Calculated properties

crystal & system & functional & remark & core-level Ru 3d5/2 binding energy (from the Fermi level, calibrated to one measured line) [eV] & core-level Ru 3d5/2 binding-energy shift (relative to the substrate's own line) [eV] & initial-state part of the Ru 3d5/2 shift (relative to the substrate's own line) [eV] & final-state (screening) part of the Ru 3d5/2 shift (relative to the substrate's own line) [eV] \\
\hline
clean (0001) surface of ruthenium & surface Ru atom (bonded to 9 Ru, and to Cl and W of the adsorbate; 0.1 Å above the adsorbate-free surface's top heavy atom; one of 2 alike) beside the adsorbed product of the step WCl5 → WCl4* + Cl*, coverage 0.99 per nm² & r2SCAN ΔSCF on r2SCAN+rVV10 geometries & its lab check passed, but had no case like this; the product may have lower forms & 279.69 & -0.31 & -0.27 & -0.04 \\